When the reaction SiH2Cl2(g) → SiH2Cl* + Cl* (dissociative adsorption; the two halves go to the two atoms of one dimer) at whichever two nearby dimer atoms give the lowest path (bare Si and bare Si) on clean strained Si(001)-(2×1), ε∥ = −3.0% (2.22 nm² cell) is calculated with transition-state theory on HSE06-D3(BJ)//r2SCAN+rVV10 (remark: r2SCAN+rVV10 missed its lab check on barriers), the log10 of the reaction rate per free site in s⁻¹ from the gas at 1 Torr and 400 °C is 4.1, the log10 of the reaction rate per free site in s⁻¹ from the gas at 1 Torr and 600 °C is 3.5, the log10 of the reaction rate per free site in s⁻¹ from the gas at 1 Torr and 800 °C is 3.1, the log10 of the reaction rate per free site in s⁻¹ from the gas at 1 Torr and 1000 °C is 2.9, the lg(k/s⁻¹), adsorbed state → TS, at 400 °C is 11.0 and the lg(k/s⁻¹), adsorbed state → TS, at 600 °C is 11.2.
We ran transition-state theory on rev-vdW-DF2//r2SCAN+rVV10 on the etch step (*O)SiF3 + CF2(g) → SiF3-CF2-*O (CF2 inserting into the Si-O back bond; once the site has reacted with 1 HF) on α-quartz SiO2(0001) with 9.7 geminal OH groups per nm² (1.44 nm² cell) (remark: r2SCAN+rVV10 missed its lab check on barriers; a higher saddle may lie on the way) and found that its log10 of the reaction rate per free site (s⁻¹) from the gas at 1 Torr and 25 °C is -20.6, its log10 of the reaction rate per free site (s⁻¹) from the gas at 1 Torr and 250 °C is -12.1, its log10 of the reaction rate per free site (s⁻¹) from the gas at 1 Torr and 600 °C is -7.4, its log10 of the rate coefficient in s⁻¹ for crossing the activation barrier from the adsorbed state, 25 °C is -15.1, its log10 of the rate coefficient in s⁻¹ for crossing the activation barrier from the adsorbed state, 250 °C is -4.6 and its log10 of the rate coefficient in s⁻¹ for crossing the activation barrier from the adsorbed state, 600 °C is 1.0.